Computed values

Compound	System	Method	Remark	Result
a-InGaZnO (In:Ga:Zn = 1:1:2)	Zn atom (bonded to 5 O; 3.16 Å from the defect) at interstitial H (charge -1; as H on metal; nearest metals In at 1.8 Å, In at 1.9 Å, Zn at 2.2 Å, Zn at 2.9 Å and Zn at 3.2 Å)	LAK on r2SCAN geometries	such values missed their lab check; a learned potential made the glass; usually not the lowest form at this charge; includes a lasting rearrangement of the glass	⁶⁷Zn C_Q -6.6 MHz
amorphous InGaZnO4 (cooled at 270 K/ps)	Zn atom (bonded to 4 O; 2.28 Å from the defect) at interstitial H (charge -1; as a hydroxyl; nearest metals Zn at 2.3 Å, In at 2.5 Å, In at 2.6 Å, In at 2.7 Å and In at 2.9 Å)	HSE06 on r2SCAN geometries	such values missed their lab check; a learned potential made the glass; metals trap two of the electrons, and in HSE06 such forms are almost never as stable as charge +1	⁶⁷Zn C_Q 27.9 MHz
amorphous InZnO_x (In/Zn = 1/3)	Zn atom (bonded to 4 O; 2.77 Å from the defect) at an O vacancy holding one H (charge +1; as H on metal; the missing O was bonded to 2 In and 2 Zn; nearest metals Zn at 1.8 Å, Zn at 2.3 Å, In at 2.5 Å, In at 2.6 Å and Zn at 2.8 Å)	HSE06 on r2SCAN geometries	such values missed their lab check; a learned potential made the glass; the sign means little, as η is near 1	⁶⁷Zn C_Q -23.2 MHz
amorphous In-Ga-Zn oxide (In:Ga:Zn = 1:1:4)	Zn atom (bonded to 4 O; 3.89 Å from the defect) at an O vacancy holding one H (charge -1; as H on metal; the missing O was bonded to 4 Zn; nearest metals Zn at 1.1 Å, Zn at 1.6 Å, Zn at 2.2 Å, Zn at 3.2 Å and Zn at 3.3 Å)	HSE06 on r2SCAN geometries	such values missed their lab check; a learned potential made the glass; metals trap two of the electrons, and in HSE06 such forms are almost never as stable as charge +1; includes a lasting rearrangement of the glass	⁶⁷Zn C_Q 35.1 MHz
amorphous In-Ga-Zn oxide (In:Ga:Zn = 5:1:6)	Zn atom (bonded to 4 O; to 5 O without the defect; 2.31 Å from the defect) at interstitial H (charge -1; as a hydroxyl; nearest metals Zn at 2.3 Å, Zn at 2.4 Å, In at 2.7 Å, In at 2.7 Å and In at 3.1 Å)	LAK on r2SCAN geometries	such values missed their lab check; a learned potential made the glass; metals trap two of the electrons, and in HSE06 such forms are almost never as stable as charge +1; includes a lasting rearrangement of the glass	⁶⁷Zn C_Q 23.9 MHz
amorphous GaZnO_x (Ga/Zn = 1/5)	Zn atom (bonded to 4 O; 2.45 Å from the defect) at interstitial H (charge +1; as a hydroxyl; nearest metals Zn at 2.4 Å, Zn at 2.4 Å, Zn at 2.6 Å, Zn at 2.8 Å and Zn at 2.8 Å)	r2SCAN	such values missed their lab check; a learned potential made the glass; includes a lasting rearrangement of the glass	⁶⁷Zn C_Q -18.6 MHz; quadrupolar asymmetry 0.86
amorphous InZnO_x (In/Zn = 1/5)	Zn atom (bonded to 4 O at 1.97 to 2.09 Å), quenched structure 2, no defects	LAK on r2SCAN geometries	such values missed their lab check; a learned potential made the glass	⁶⁷Zn C_Q 21.7 MHz
a-InGaZnO (In:Ga:Zn = 1:2:1)	Zn atom (bonded to 4 O; 3.29 Å from the defect) at an O vacancy holding one H (charge -1; as H on metal; the missing O was bonded to 1 In, 2 Ga and 1 Zn; nearest metals Zn at 1.8 Å, In at 2.2 Å, Ga at 2.4 Å, Ga at 3.1 Å and Zn at 3.4 Å)	HSE06 on r2SCAN geometries	such values missed their lab check; a learned potential made the glass; it may ionize in a larger cell; metals trap two of the electrons, and in HSE06 such forms are almost never as stable as charge +1	⁶⁷Zn C_Q 31.7 MHz